* Zr<sub>4</sub>Al<sub>3</sub> (space group No. 191), (C<sub>i</sub>–V<sub>Al</sub>) defect complex, in a hole beside the vacant site: RPBE (remark: not checked against measurements) formation energy relative to that of off-center C on Al's site -0.22 eV, ΔE<sub>f</sub> relative to the most stable C site (Zr-rich limit set by E<sub>f</sub> = 0 for a native defect) 0.54 eV, ΔE<sub>f</sub> relative to the most stable C site (Al-rich limit set by E<sub>f</sub> = 0 for a native defect) 2.12 eV, defect formation energy relative to the lowest-energy C site, with chemical potentials halfway between their extremes 1.33 eV